Relaxed structures from a DFT study of interstitial O at the C core of the basal 30° Shockley partial in SiC (P63mc)

They can include metastable forms and reference structures, such as a clean host or a free molecule. Learned potentials proposed many of the starting structures, and made any amorphous part.

The defect in the dipole's cell (C448OSi448, charge -2), relaxed in r2SCAN:
897
Lattice="19.1785 -20.1684 -0.681 18.2296 20.1684 0.7312 0 0 12.3107" pbc="T T T"
C 15.437 -0.334 0.034
C 19.071 -2.835 0.138
Si 15.513 -2.217 0.148
Si 20.83 -2.199 0.119
C 17.257 -17.956 0.202
Si 20.819 -17.329 0.211
C 15.572 -5.372 0.246
C 20.906 -5.354 0.232
Si 19.114 -4.728 0.213
C 13.766 -2.856 0.204
C 24.441 -2.801 0.177
Si 26.213 -2.137 0.193
C 15.543 -15.431 0.289
C 20.873 -15.438 0.26
Si 19.103 -14.806 0.266
C 19.133 -12.911 0.293
C 24.49 -12.92 0.323
Si 15.579 -12.28 0.323
Si 20.919 -12.288 0.295
C 15.589 -10.396 0.318
C 20.93 -10.397 0.302
Si 17.367 -9.767 0.297
Si 22.713 -9.764 0.325
C 12.029 -7.868 0.341
C 17.364 -7.877 0.273
C 22.709 -7.862 0.316
Si 15.582 -7.251 0.283
Si 20.922 -7.244 0.278
Si 13.79 -4.736 0.276
Si 24.479 -4.698 0.273
C 13.8 -12.897 0.363
C 10.255 -10.376 0.426
C 26.286 -10.409 0.388
Si 12.032 -9.751 0.368
Si 10.252 -7.237 0.403
Si 26.287 -7.217 0.393
C 10.246 -5.357 0.404
C 26.285 -5.303 0.358
Si 28.07 -9.78 0.455
C 28.067 -7.863 0.48
Si 8.48 -4.731 0.54
Si 29.895 -4.704 0.547
C 31.671 -5.358 0.602
C 29.939 -2.805 0.606
C 8.408 -2.855 0.664
C 3.204 -2.841 0.69
Si 4.985 -2.21 0.688
Si 31.751 -2.194 0.697
Si 10.025 -1.98 0.696
C 5.038 -0.317 0.787
C 31.876 -0.298 0.844
Si 3.301 0.317 0.801
Si 8.46 0.331 0.903
Si 30.14 0.345 0.914
Si 35.41 0.321 0.852
C 3.402 2.209 0.896
O 9.946 -0.313 1.033
C 8.772 2.162 1.046
C 30.199 2.245 1.027
Si 7 2.819 0.979
Si 33.731 2.848 0.968
C 7.063 4.705 1.018
Si 5.285 5.347 0.981
Si 7.108 7.851 1.049
Si 28.479 2.978 1.142
Si 10.687 5.263 1.129
Si 32.011 5.382 1.07
C 10.684 7.191 1.13
C 12.48 4.629 1.23
C 28.488 4.834 1.162
Si 26.708 5.43 1.239
C 26.707 7.307 1.232
Si 12.466 7.828 1.204
Si 28.485 7.92 1.172
C 12.461 9.737 1.217
Si 24.925 10.415 1.233
C 24.926 12.294 1.234
C 25.003 2.256 1.312
Si 12.491 2.697 1.309
C 17.865 4.722 1.35
C 23.184 4.758 1.318
Si 16.069 5.335 1.319
Si 21.403 5.375 1.338
C 16.049 7.235 1.28
C 21.384 7.268 1.309
Si 17.823 7.869 1.303
Si 23.152 7.905 1.285
C 17.814 9.76 1.295
C 23.148 9.783 1.271
Si 14.244 10.375 1.264
Si 19.592 10.398 1.298
C 14.25 12.281 1.288
C 19.599 12.292 1.311
Si 12.471 12.913 1.253
Si 17.823 12.911 1.318
Si 23.156 12.921 1.283
C 23.167 14.801 1.321
Si 16.076 15.434 1.35
Si 25.08 0.356 1.433
C 14.337 2.167 1.389
C 19.713 2.216 1.417
Si 17.917 2.83 1.413
Si 23.227 2.869 1.366
C 17.846 14.801 1.354
Si 21.405 15.437 1.357
C 16.123 17.331 1.413
Si 17.913 17.963 1.436
C 23.354 -0.296 1.518
Si 14.458 0.271 1.53
Si 19.814 0.32 1.521
C 17.987 19.859 1.517
C 12.711 -0.383 1.586
C 18.071 -0.323 1.554
C 19.914 -17.956 1.737
C 16.406 -2.846 1.698
C 21.744 -2.824 1.68
Si 12.831 -2.241 1.742
Si 18.158 -2.21 1.661
Si 23.51 -2.181 1.68
Si 18.155 -17.326 1.75
C 18.203 -15.436 1.8
Si 16.438 -14.8 1.827
Si 21.776 -14.808 1.81
C 21.808 -12.91 1.834
Si 18.245 -12.286 1.835
C 18.257 -10.399 1.836
Si 20.037 -9.766 1.836
C 14.694 -7.874 1.832
C 20.033 -7.871 1.818
Si 18.248 -7.249 1.805
C 12.898 -5.368 1.839
C 18.233 -5.365 1.763
C 23.589 -5.336 1.814
Si 16.444 -4.735 1.769
Si 21.79 -4.718 1.764
C 27.211 -2.723 1.814
C 16.464 -12.908 1.853
Si 12.919 -12.262 1.911
Si 23.599 -12.293 1.859
C 12.924 -10.385 1.899
C 23.607 -10.395 1.872
Si 14.699 -9.76 1.859
Si 25.393 -9.765 1.918
C 25.39 -7.851 1.921
Si 12.912 -7.244 1.868
Si 23.601 -7.232 1.859
Si 11.114 -4.725 1.925
Si 27.194 -4.658 1.903
C 11.08 -2.856 1.93
Si 9.364 -9.748 1.972
C 9.363 -7.869 1.954
Si 7.587 -7.251 2.033
Si 28.966 -7.233 2.037
C 7.587 -5.382 2.07
C 28.977 -5.324 2.054
Si 5.823 -4.739 2.136
Si 29.052 -2.161 2.146
Si 32.579 -4.728 2.167
C 5.807 -2.855 2.222
C 32.627 -2.829 2.235
Si 2.338 -2.205 2.245
Si 7.559 -2.216 2.227
Si 34.425 -2.203 2.279
C 2.403 -0.31 2.328
Si 0.654 0.32 2.339
Si 27.638 0.555 2.347
C 7.587 -0.332 2.366
C 34.511 -0.307 2.379
Si 5.898 0.313 2.371
Si 32.756 0.33 2.41
C 29.274 -0.293 2.458
C 6.068 2.203 2.485
C 32.837 2.221 2.502
Si 4.31 2.837 2.459
C 4.37 4.728 2.504
Si 31.087 2.866 2.569
C 9.779 4.64 2.643
C 31.119 4.755 2.615
Si 7.992 5.303 2.58
C 8.001 7.219 2.595
C 27.621 2.374 2.704
Si 9.767 2.712 2.653
Si 29.366 5.428 2.693
C 29.373 7.305 2.702
Si 9.79 7.832 2.659
C 9.785 9.745 2.683
Si 11.568 10.377 2.748
Si 25.853 2.924 2.822
C 25.827 4.798 2.795
Si 13.376 5.286 2.783
Si 24.054 5.404 2.842
C 13.366 7.203 2.754
C 18.72 7.253 2.847
C 24.043 7.29 2.821
Si 15.145 7.846 2.807
Si 20.49 7.885 2.845
Si 25.817 7.918 2.777
C 15.138 9.746 2.808
C 20.483 9.772 2.834
C 25.815 9.791 2.762
Si 16.919 10.385 2.832
Si 22.259 10.409 2.816
C 11.569 12.29 2.776
C 22.264 12.297 2.824
Si 15.149 12.907 2.837
C 11.603 2.13 2.862
C 22.363 2.233 2.923
Si 15.222 2.799 2.927
Si 20.58 2.848 2.942
C 15.183 4.695 2.854
C 20.529 4.737 2.887
Si 18.742 5.357 2.882
C 16.927 12.285 2.851
Si 20.492 12.918 2.852
C 15.174 14.802 2.872
C 20.51 14.803 2.89
Si 18.744 15.435 2.904
C 26.061 -0.245 2.987
Si 22.456 0.337 3.036
C 17.037 2.2 2.957
C 18.783 17.33 2.965
C 15.393 -0.339 3.096
C 20.715 -0.312 3.076
Si 17.14 0.303 3.065
C 19.068 -2.836 3.211
Si 15.485 -2.223 3.22
Si 20.826 -2.199 3.195
Si 11.751 0.228 3.154
C 17.258 -17.955 3.28
Si 20.817 -17.328 3.291
C 20.871 -15.437 3.339
Si 19.102 -14.805 3.344
C 15.566 -5.375 3.323
C 20.905 -5.355 3.309
Si 19.112 -4.728 3.289
C 13.741 -2.868 3.285
C 24.459 -2.788 3.253
Si 26.242 -2.118 3.277
C 15.544 -15.431 3.365
C 13.8 -12.897 3.438
C 19.132 -12.91 3.37
C 24.492 -12.922 3.4
Si 15.579 -12.281 3.399
Si 20.919 -12.287 3.373
C 15.589 -10.398 3.394
C 20.929 -10.396 3.38
Si 12.033 -9.757 3.445
Si 17.366 -9.767 3.374
Si 22.713 -9.764 3.403
C 12.03 -7.879 3.419
C 17.363 -7.877 3.35
C 22.708 -7.863 3.393
Si 15.581 -7.253 3.361
Si 20.921 -7.244 3.356
C 26.288 -5.303 3.434
Si 13.779 -4.745 3.358
Si 24.485 -4.692 3.35
C 10.254 -10.377 3.501
C 26.286 -10.407 3.467
Si 28.071 -9.779 3.533
Si 10.252 -7.254 3.483
Si 26.288 -7.217 3.47
C 10.247 -5.388 3.487
C 28.068 -7.863 3.557
Si 8.475 -4.755 3.606
Si 29.894 -4.706 3.629
Si 10.224 -2.237 3.573
C 10.212 -0.476 3.64
C 31.67 -5.358 3.681
C 8.457 -2.892 3.69
C 29.935 -2.807 3.697
C 3.192 -2.843 3.777
Si 4.967 -2.21 3.78
Si 31.745 -2.19 3.781
C 5.016 -0.318 3.886
C 31.856 -0.294 3.941
Si 8.641 0.244 3.902
Si 3.29 0.319 3.892
Si 35.413 0.322 3.93
Si 30.1 0.353 4.009
C 3.397 2.211 3.978
Si 33.731 2.849 4.045
C 8.797 2.141 4.124
C 30.201 2.243 4.111
Si 7.026 2.794 4.055
C 7.068 4.695 4.094
Si 5.29 5.342 4.059
Si 32.012 5.381 4.147
Si 7.107 7.854 4.128
Si 28.473 2.935 4.228
C 28.483 4.81 4.243
Si 10.689 5.276 4.21
C 10.684 7.2 4.208
Si 28.484 7.921 4.248
C 12.492 4.667 4.323
Si 26.71 5.424 4.317
C 26.707 7.303 4.309
Si 12.468 7.829 4.282
C 12.463 9.738 4.295
C 23.148 9.782 4.348
Si 14.244 10.376 4.341
Si 24.925 10.413 4.309
C 24.926 12.292 4.309
Si 12.471 12.913 4.33
C 25.003 2.266 4.385
Si 12.514 2.757 4.402
Si 23.228 2.87 4.439
C 17.863 4.721 4.425
C 23.183 4.758 4.394
Si 16.066 5.332 4.393
Si 21.403 5.376 4.414
C 16.047 7.234 4.356
C 21.383 7.268 4.385
Si 17.821 7.868 4.379
Si 23.152 7.904 4.362
C 17.814 9.76 4.373
Si 19.592 10.398 4.375
C 14.25 12.281 4.365
C 19.599 12.291 4.389
Si 17.823 12.911 4.396
Si 23.156 12.918 4.361
C 17.847 14.801 4.432
C 23.165 14.796 4.403
Si 16.077 15.434 4.428
Si 21.403 15.435 4.438
Si 25.12 0.373 4.492
C 14.35 2.178 4.475
C 19.711 2.216 4.493
Si 17.914 2.829 4.487
C 16.124 17.33 4.49
Si 17.914 17.963 4.515
C 18.061 -0.323 4.621
C 23.376 -0.287 4.576
Si 14.487 0.278 4.632
Si 19.808 0.319 4.592
C 17.989 19.859 4.597
Si 18.156 -2.211 4.731
C 12.776 -0.366 4.697
C 19.914 -17.957 4.817
Si 18.155 -17.327 4.829
C 18.233 -5.366 4.839
Si 16.445 -4.736 4.842
Si 21.793 -4.717 4.839
C 16.405 -2.848 4.763
C 21.751 -2.821 4.751
Si 12.849 -2.239 4.834
Si 23.516 -2.173 4.75
C 18.203 -15.437 4.879
Si 16.437 -14.801 4.905
Si 21.781 -14.812 4.887
C 16.464 -12.909 4.931
C 21.81 -12.913 4.911
Si 18.246 -12.287 4.913
Si 23.601 -12.296 4.936
C 18.257 -10.4 4.913
C 23.608 -10.397 4.95
Si 14.703 -9.768 4.937
Si 20.037 -9.767 4.914
C 14.702 -7.886 4.911
C 20.033 -7.872 4.896
Si 12.922 -7.266 4.946
Si 18.249 -7.251 4.883
Si 23.601 -7.233 4.935
C 12.917 -5.403 4.919
C 23.591 -5.337 4.888
C 27.202 -2.733 4.895
Si 12.919 -12.265 4.987
C 12.925 -10.391 4.976
Si 9.363 -9.758 5.049
Si 25.394 -9.765 4.996
C 9.361 -7.885 5.033
C 25.391 -7.851 4.999
Si 11.14 -4.776 5.015
Si 27.192 -4.662 4.982
C 11.131 -2.934 5.022
Si 7.588 -7.261 5.11
Si 28.966 -7.235 5.115
C 7.591 -5.394 5.147
C 28.975 -5.328 5.132
Si 5.833 -4.74 5.21
Si 32.58 -4.73 5.244
Si 29.023 -2.15 5.225
C 5.844 -2.855 5.286
C 32.632 -2.832 5.311
Si 2.336 -2.206 5.329
Si 7.627 -2.225 5.263
Si 34.428 -2.204 5.356
C 2.402 -0.311 5.417
C 7.67 -0.347 5.402
Si 0.654 0.32 5.423
Si 5.962 0.297 5.428
C 29.162 -0.263 5.519
C 34.519 -0.307 5.455
Si 32.768 0.331 5.48
Si 4.324 2.827 5.534
C 6.086 2.19 5.559
C 32.841 2.222 5.579
Si 31.091 2.868 5.643
C 4.375 4.721 5.582
Si 9.776 2.704 5.714
C 9.784 4.639 5.719
C 31.121 4.756 5.692
Si 7.996 5.299 5.654
C 8.002 7.217 5.673
Si 9.79 7.833 5.739
C 27.592 2.377 5.777
Si 29.367 5.43 5.762
C 13.37 7.213 5.838
C 29.373 7.305 5.776
C 9.785 9.745 5.762
C 25.813 9.786 5.839
Si 11.568 10.377 5.826
C 11.616 2.132 5.934
Si 25.839 2.935 5.896
C 15.188 4.701 5.935
C 25.821 4.804 5.875
Si 13.383 5.3 5.871
Si 24.05 5.407 5.919
C 18.719 7.253 5.924
C 24.04 7.29 5.898
Si 15.147 7.85 5.885
Si 20.49 7.885 5.923
Si 25.815 7.914 5.854
C 15.14 9.748 5.886
C 20.483 9.771 5.912
Si 16.921 10.386 5.91
Si 22.26 10.408 5.894
C 11.569 12.289 5.854
C 16.928 12.285 5.929
C 22.264 12.294 5.903
Si 15.15 12.906 5.915
Si 20.492 12.917 5.931
C 15.175 14.801 5.95
C 25.955 -0.283 6.042
C 17.046 2.203 6.038
C 22.368 2.233 5.998
Si 15.233 2.804 6.008
Si 20.583 2.848 6.017
C 20.53 4.737 5.963
Si 18.742 5.357 5.957
C 20.51 14.802 5.97
Si 18.744 15.435 5.983
C 18.781 17.329 6.047
C 20.727 -0.31 6.144
Si 17.163 0.306 6.146
Si 22.469 0.338 6.101
Si 27.593 0.559 6.141
C 15.43 -0.338 6.182
Si 11.777 0.222 6.214
C 19.079 -2.836 6.279
C 24.441 -2.801 6.332
Si 15.513 -2.223 6.293
Si 20.834 -2.199 6.266
Si 26.213 -2.137 6.348
C 17.257 -17.956 6.359
Si 20.825 -17.333 6.368
C 15.543 -15.432 6.444
C 20.876 -15.441 6.416
Si 19.105 -14.808 6.422
C 19.134 -12.912 6.448
C 17.368 -7.881 6.428
Si 15.587 -7.259 6.439
Si 20.923 -7.245 6.432
C 15.578 -5.381 6.4
C 20.908 -5.355 6.385
Si 13.796 -4.756 6.429
Si 19.117 -4.729 6.363
Si 24.479 -4.698 6.428
C 13.779 -2.879 6.351
C 13.8 -12.899 6.517
C 24.493 -12.926 6.478
Si 15.58 -12.284 6.477
Si 20.92 -12.29 6.451
C 15.591 -10.403 6.472
C 20.93 -10.398 6.457
C 26.286 -10.409 6.545
Si 12.035 -9.766 6.524
Si 17.368 -9.77 6.452
Si 22.714 -9.765 6.481
C 12.034 -7.892 6.498
C 22.71 -7.863 6.471
Si 26.287 -7.218 6.549
C 26.285 -5.303 6.513
C 10.254 -10.382 6.581
Si 28.071 -9.78 6.611
C 28.068 -7.863 6.636
Si 10.252 -7.277 6.561
C 10.25 -5.424 6.565
Si 10.255 -2.255 6.575
Si 8.487 -4.769 6.677
Si 29.895 -4.705 6.702
C 31.671 -5.358 6.758
C 8.487 -2.906 6.753
C 29.939 -2.805 6.762
Si 4.997 -2.214 6.846
C 10.257 -0.48 6.801
C 3.211 -2.841 6.851
Si 31.75 -2.194 6.852
C 5.065 -0.323 6.956
C 31.875 -0.298 7
Si 8.664 0.237 6.952
Si 3.321 0.313 6.966
Si 35.41 0.321 7.01
Si 30.14 0.345 7.069
C 3.41 2.205 7.054
Si 7.037 2.787 7.125
Si 33.731 2.848 7.124
Si 5.295 5.336 7.135
C 8.808 2.133 7.191
C 30.198 2.245 7.183
C 7.073 4.689 7.171
Si 32.011 5.381 7.226
Si 7.109 7.85 7.205
Si 28.478 2.978 7.297
C 28.487 4.833 7.317
Si 10.691 5.269 7.286
C 10.686 7.196 7.287
Si 28.483 7.916 7.327
C 12.494 4.658 7.405
Si 26.707 5.429 7.394
C 16.049 7.237 7.435
C 26.705 7.305 7.387
Si 12.468 7.83 7.363
Si 23.151 7.903 7.44
C 12.462 9.739 7.374
C 23.147 9.781 7.427
Si 14.245 10.376 7.42
Si 24.925 10.41 7.387
C 14.25 12.281 7.443
C 24.927 12.287 7.388
Si 12.471 12.912 7.408
Si 23.158 12.917 7.439
C 25.003 2.256 7.467
Si 12.519 2.742 7.476
Si 23.227 2.869 7.52
C 17.867 4.724 7.503
C 23.183 4.757 7.473
Si 16.071 5.337 7.471
Si 21.403 5.375 7.492
C 21.383 7.267 7.463
Si 17.823 7.869 7.457
C 17.815 9.76 7.451
Si 19.593 10.398 7.454
C 19.599 12.291 7.467
Si 17.824 12.911 7.474
C 17.846 14.801 7.511
C 23.17 14.797 7.479
Si 16.076 15.433 7.506
Si 21.408 15.436 7.514
Si 25.08 0.356 7.587
C 14.358 2.174 7.555
C 19.719 2.218 7.57
Si 17.924 2.834 7.564
C 16.122 17.33 7.57
Si 17.912 17.963 7.595
C 18.094 -0.321 7.693
C 23.354 -0.296 7.671
Si 14.521 0.273 7.708
Si 19.828 0.322 7.667
C 17.986 19.859 7.678
C 16.447 -2.852 7.825
C 21.744 -2.823 7.833
Si 18.183 -2.209 7.801
Si 23.51 -2.181 7.834
C 12.809 -0.39 7.761
C 19.918 -17.959 7.893
Si 18.157 -17.328 7.906
C 18.243 -5.369 7.916
Si 16.459 -4.739 7.917
Si 21.79 -4.718 7.919
Si 12.894 -2.258 7.882
C 18.205 -15.438 7.956
Si 16.439 -14.802 7.983
Si 21.784 -14.815 7.964
C 16.464 -12.91 8.009
C 21.812 -12.915 7.989
Si 18.247 -12.288 7.99
Si 23.603 -12.298 8.014
C 18.259 -10.402 7.991
C 23.608 -10.399 8.028
Si 14.705 -9.771 8.015
Si 20.038 -9.768 7.992
C 14.708 -7.891 7.988
C 20.036 -7.874 7.973
Si 12.928 -7.275 8.022
Si 18.253 -7.253 7.96
Si 23.601 -7.233 8.014
C 12.932 -5.413 7.992
C 23.589 -5.336 7.969
C 11.169 -2.966 8
C 27.21 -2.723 7.97
Si 12.919 -12.266 8.068
C 12.926 -10.392 8.057
Si 9.365 -9.757 8.132
Si 25.394 -9.767 8.073
C 9.365 -7.883 8.12
C 25.39 -7.852 8.077
Si 11.156 -4.804 8.07
Si 27.194 -4.659 8.059
Si 7.59 -7.264 8.188
Si 28.966 -7.233 8.193
C 7.595 -5.399 8.222
C 28.977 -5.324 8.209
Si 5.838 -4.743 8.287
Si 32.578 -4.729 8.322
Si 7.648 -2.244 8.326
Si 29.052 -2.161 8.302
C 5.861 -2.857 8.362
C 32.626 -2.829 8.391
Si 2.345 -2.207 8.401
Si 34.424 -2.204 8.434
C 7.733 -0.361 8.492
C 2.414 -0.312 8.486
C 34.509 -0.307 8.535
Si 0.661 0.318 8.496
Si 5.996 0.289 8.508
Si 27.637 0.555 8.502
C 29.273 -0.293 8.613
Si 32.755 0.33 8.566
C 6.101 2.18 8.634
Si 4.333 2.82 8.61
C 32.837 2.221 8.657
Si 31.087 2.866 8.724
C 4.381 4.715 8.659
Si 7.999 5.291 8.73
Si 9.779 2.69 8.78
C 9.787 4.625 8.797
C 31.119 4.755 8.771
Si 29.365 5.427 8.849
C 8.004 7.211 8.75
Si 9.791 7.829 8.817
C 9.785 9.742 8.84
C 27.621 2.374 8.86
C 13.369 7.206 8.918
C 29.372 7.303 8.858
Si 25.815 7.915 8.934
C 25.814 9.788 8.919
Si 11.567 10.377 8.904
C 11.568 12.29 8.932
C 11.608 2.083 9.003
Si 25.853 2.924 8.977
C 15.192 4.705 9.012
C 20.529 4.738 9.042
C 25.827 4.797 8.951
Si 13.383 5.29 8.951
Si 18.743 5.358 9.037
Si 24.053 5.403 8.997
C 18.72 7.253 9.003
C 24.042 7.288 8.976
Si 15.147 7.848 8.964
Si 20.491 7.885 9.001
C 15.139 9.746 8.964
C 20.484 9.771 8.99
Si 16.92 10.385 8.988
Si 22.26 10.409 8.972
C 16.927 12.284 9.007
C 22.266 12.296 8.98
Si 15.149 12.906 8.993
Si 20.493 12.917 9.008
C 15.173 14.801 9.028
C 20.512 14.803 9.046
C 26.06 -0.245 9.142
C 17.058 2.208 9.113
C 22.366 2.233 9.078
Si 15.243 2.812 9.082
Si 20.583 2.849 9.097
Si 18.746 15.435 9.06
C 18.788 17.33 9.122
C 15.489 -0.335 9.239
C 20.719 -0.31 9.231
Si 17.2 0.312 9.213
Si 22.458 0.338 9.191
Si 15.568 -2.22 9.347
Si 11.838 0.17 9.274
C 17.258 -17.956 9.434
Si 20.825 -17.333 9.444
Si 19.116 -4.728 9.444
C 13.865 -2.893 9.373
C 19.073 -2.835 9.367
C 24.456 -2.788 9.409
Si 20.829 -2.198 9.35
Si 26.24 -2.118 9.432
C 15.544 -15.431 9.521
C 20.876 -15.441 9.493
Si 19.105 -14.808 9.499
C 19.134 -12.913 9.526
Si 20.92 -12.29 9.528
C 20.93 -10.399 9.535
Si 17.369 -9.771 9.53
C 17.371 -7.883 9.506
C 22.709 -7.864 9.549
Si 15.591 -7.261 9.516
Si 20.922 -7.245 9.511
C 15.59 -5.387 9.476
C 20.907 -5.355 9.465
Si 13.814 -4.758 9.497
Si 24.484 -4.692 9.505
Si 10.277 -2.39 9.503
C 13.801 -12.898 9.596
C 24.496 -12.93 9.556
Si 15.58 -12.282 9.556
C 15.591 -10.401 9.552
C 26.286 -10.411 9.622
Si 12.035 -9.76 9.603
Si 22.713 -9.765 9.558
C 12.036 -7.883 9.577
Si 10.259 -7.256 9.645
Si 26.288 -7.217 9.625
C 26.287 -5.303 9.589
C 10.255 -10.379 9.661
Si 28.071 -9.78 9.688
C 28.068 -7.863 9.712
C 10.265 -5.388 9.654
C 31.67 -5.358 9.836
Si 8.484 -4.78 9.756
Si 29.893 -4.706 9.785
C 8.503 -2.923 9.831
C 3.214 -2.841 9.926
C 29.934 -2.807 9.852
Si 5.001 -2.215 9.92
Si 31.745 -2.19 9.937
C 5.068 -0.322 10.024
Si 3.32 0.313 10.037
C 10.32 -0.663 10.122
C 31.854 -0.294 10.096
Si 8.669 0.201 10.075
Si 35.413 0.321 10.084
C 3.411 2.204 10.129
Si 30.099 0.354 10.164
Si 7.041 2.774 10.201
Si 33.731 2.849 10.2
C 7.08 4.678 10.249
Si 5.297 5.332 10.213
C 8.824 2.096 10.264
C 30.201 2.243 10.267
Si 32.012 5.381 10.303
Si 7.11 7.848 10.282
Si 28.473 2.935 10.384
C 28.483 4.81 10.399
Si 10.691 5.259 10.364
C 10.686 7.188 10.365
Si 12.467 7.828 10.44
Si 28.484 7.92 10.405
C 25.003 2.266 10.542
C 12.488 4.632 10.481
Si 26.71 5.424 10.473
C 16.05 7.236 10.514
C 21.383 7.268 10.541
C 26.707 7.303 10.465
Si 17.823 7.869 10.536
Si 23.152 7.904 10.518
C 12.461 9.737 10.451
C 17.814 9.76 10.529
C 23.149 9.783 10.504
Si 14.244 10.375 10.497
Si 19.593 10.398 10.531
Si 24.926 10.414 10.467
C 14.25 12.281 10.521
C 19.599 12.291 10.544
C 24.929 12.295 10.469
Si 12.47 12.912 10.486
Si 23.158 12.919 10.517
Si 25.119 0.373 10.649
C 14.372 2.189 10.626
Si 12.509 2.704 10.553
Si 17.922 2.833 10.646
Si 23.228 2.87 10.596
C 17.867 4.724 10.583
C 23.183 4.758 10.551
Si 16.071 5.335 10.552
Si 21.403 5.376 10.57
Si 17.823 12.91 10.551
C 17.847 14.801 10.587
C 23.172 14.799 10.556
Si 16.077 15.433 10.583
Si 21.409 15.436 10.591
C 16.124 17.33 10.645
C 12.949 -0.365 10.749
C 23.374 -0.287 10.734
Si 14.597 0.304 10.749
C 19.718 2.217 10.651
Si 17.914 17.963 10.668
C 17.988 19.859 10.749
C 18.081 -0.32 10.787
Si 19.82 0.321 10.755
C 11.32 -2.86 10.919
C 16.42 -2.846 10.927
C 21.747 -2.82 10.911
Si 13.022 -2.241 10.878
Si 18.168 -2.208 10.894
Si 23.514 -2.173 10.908
C 19.916 -17.958 10.969
Si 18.155 -17.328 10.983
C 18.204 -15.437 11.033
Si 21.781 -14.812 11.041
Si 18.251 -7.251 11.039
C 18.238 -5.366 10.996
C 23.59 -5.336 11.044
Si 16.452 -4.736 11
Si 21.791 -4.717 10.996
Si 16.438 -14.801 11.061
C 16.464 -12.909 11.088
C 21.81 -12.913 11.067
Si 12.92 -12.262 11.145
Si 18.246 -12.287 11.069
Si 23.601 -12.296 11.09
C 12.925 -10.387 11.135
C 18.258 -10.401 11.07
C 23.608 -10.397 11.104
Si 14.701 -9.762 11.093
Si 20.038 -9.767 11.07
C 14.7 -7.878 11.066
C 20.035 -7.872 11.052
Si 12.92 -7.247 11.099
Si 23.601 -7.233 11.09
C 12.92 -5.374 11.069
Si 27.191 -4.662 11.137
C 27.201 -2.733 11.051
Si 9.364 -9.75 11.208
Si 25.394 -9.766 11.15
C 9.363 -7.873 11.194
C 25.39 -7.851 11.154
Si 11.154 -4.703 11.17
Si 7.59 -7.251 11.272
Si 28.966 -7.235 11.27
C 7.596 -5.376 11.312
C 28.974 -5.328 11.288
Si 5.835 -4.735 11.365
Si 32.58 -4.73 11.399
C 5.86 -2.849 11.437
Si 7.649 -2.229 11.416
Si 29.023 -2.15 11.381
C 32.632 -2.832 11.466
Si 2.341 -2.205 11.475
Si 34.428 -2.204 11.51
C 10.743 -1.486 11.459
C 2.407 -0.311 11.556
C 7.702 -0.34 11.585
C 34.518 -0.307 11.609
Si 0.656 0.319 11.57
Si 5.961 0.297 11.584
Si 32.768 0.331 11.634
C 29.162 -0.263 11.674
C 6.091 2.188 11.713
C 32.841 2.222 11.734
Si 4.323 2.827 11.688
C 4.377 4.72 11.737
Si 31.091 2.868 11.798
C 31.121 4.756 11.847
Si 7.997 5.292 11.808
C 8.004 7.211 11.828
C 27.592 2.377 11.933
Si 9.766 2.678 11.864
C 9.784 4.616 11.874
Si 29.367 5.431 11.918
C 29.373 7.306 11.932
Si 9.791 7.829 11.893
C 9.785 9.742 11.917
C 25.821 4.804 12.031
Si 13.379 5.286 12.023
C 13.368 7.203 11.991
Si 15.146 7.846 12.041
Si 25.816 7.917 12.01
C 15.139 9.746 12.042
C 25.815 9.79 11.996
Si 11.567 10.376 11.981
Si 22.26 10.409 12.049
C 11.568 12.289 12.009
C 11.571 1.993 12.068
Si 25.839 2.935 12.052
C 15.188 4.702 12.093
C 20.53 4.738 12.12
Si 18.743 5.357 12.116
Si 24.05 5.408 12.075
C 18.72 7.253 12.081
C 24.041 7.291 12.054
Si 20.491 7.886 12.079
C 20.484 9.772 12.068
Si 16.92 10.385 12.066
C 16.927 12.284 12.084
C 22.264 12.296 12.057
Si 15.149 12.906 12.07
Si 20.492 12.918 12.085
C 15.174 14.8 12.105
C 20.511 14.803 12.122
Si 18.745 15.435 12.137
C 25.954 -0.283 12.198
Si 11.856 0.007 12.218
C 17.047 2.204 12.194
C 22.368 2.233 12.156
Si 15.234 2.809 12.165
Si 20.583 2.848 12.176
C 18.785 17.33 12.198
C 20.725 -0.31 12.309
Si 17.168 0.308 12.311
Si 22.468 0.338 12.262
Si 27.593 0.559 12.297
